Computed values

Q: What does PBEsol ΔSCF on r²SCAN+rVV10 geometries give for a C atom (in a molecule with no bond to the surface; bonded to 2 C and S) of intact adsorbed PhSH on surface-hydroxylated (0001) α-Al2O3 (areal density of bridging OH = 15.3 nm⁻²) (surface coverage 0.73 nm⁻²) (remark: its lab check passed, but had no case like this)?
A: The core-level C 1s binding energy (from the vacuum level of the adsorbate-free surface, calibrated to one measured line) is 290.11 eV.

Q: What does r²SCAN ΔSCF on r²SCAN+rVV10 geometries give for a C atom (in a molecule with no bond to the surface; bonded to O and Ru; one of 2 alike) of intact adsorbed RuCpEt(CO)2 on low-cristobalite SiO2 (101) facet terminated by single silanols at 4.9/nm² (surface coverage 0.61 nm⁻²) (remark: its lab check passed, but had no case like this)?
A: The core-level C 1s binding energy (from the vacuum level of the adsorbate-free surface, calibrated to one measured line) is 292.95 eV.

Q: What does HSE06 ΔSCF on r²SCAN+rVV10 geometries give for a C atom (in CHO2; bonded to H and 2 O) of reacted HCOOH (split into CHO2 (on Ga) and H (on O)) on hydroxylated β-Ga2O3(010), with 5.8 terminal OH and 5.8 bridging OH per nm² (coverage 0.73 per nm²) (remark: its lab check passed, but had no case like this; other products may be lower; less sure, as electrons probably drifted into a level that the hole pulls down)?
A: The core-level C 1s binding energy (from the vacuum level of the adsorbate-free surface, calibrated to one measured line) is 294.03 eV.

Task: estimate the PBEsol ΔSCF on r²SCAN+rVV10 geometries result for a C atom (bonded to 2 H, C and Al; one of 3 alike) of intact adsorbed AlEt3 on NH2/H-terminated Si(100)-(2×1) (one of each per dimer, all NH2 on the same side of the dimer row) (surface coverage 0.85 nm⁻²) (remark: its lab check passed, but had no case like this).
Answer: core-level C 1s binding energy (from the vacuum level of the adsorbate-free surface, calibrated to one measured line) 287.35 eV

Q: What does PBEsol ΔSCF on r²SCAN+rVV10 geometries give for a C atom (in C11H19O2; bonded to 4 C; one of 2 alike) of reacted 2,2,6,6-tetramethyl-3,5-heptanedione (enol) (split into C11H19O2 (on Cu) and H (on O)) on clean (111) surface of Cu2O (surface coverage 0.81 nm⁻²) (remark: its lab check passed, but had no case like this; another termination may be more stable; the surface is metastable, as it has a lower form; includes a rearrangement of the slab; other products may be lower)?
A: The core-level C 1s binding energy (from the vacuum level of the adsorbate-free surface, calibrated to one measured line) is 290.67 eV.

Task: estimate the PBEsol ΔSCF on r²SCAN+rVV10 geometries result for a C atom (bonded to 3 H and N; one of 8 alike) of intact adsorbed Hf(NMe2)4 on hydroxyl-terminated monoclinic HfO2 (-111) (terminal OH: 2.3 nm⁻², bridging OH: 2.3 nm⁻², H2O: 2.3 nm⁻²) (surface coverage 0.76 nm⁻²) (remark: its lab check passed, but had no case like this; at best metastable, as a reacted form is lower; a bond of the surface opens).
Answer: core-level C 1s binding energy (from the vacuum level of the adsorbate-free surface, calibrated to one measured line) 290.00 eV

Q: What does PBEsol ΔSCF on r²SCAN+rVV10 geometries give for a C atom (in a molecule with no bond to the surface; bonded to 3 H and N; one of 6 alike) of intact adsorbed HfCp(NMe2)3 on β-Si3N4(0001) with 6.0 NH2 and 6.0 NH per nm² (coverage 0.67 per nm²) (remark: its lab check passed, but had no case like this)?
A: The core-level C 1s binding energy (from the vacuum level of the adsorbate-free surface, calibrated to one measured line) is 290.14 eV.

Q: What does RPBE ΔSCF on r²SCAN+rVV10 geometries give for a C atom (bonded to 2 H and 2 C; one of 2 alike) of intact adsorbed (di-sec-butylamino)silane on bare Cu(111) (coverage 1.14 per nm²) (remark: its lab check passed, but had no case like this)?
A: The core-level C 1s binding energy (from the Fermi level, calibrated to one measured line) is 284.67 eV.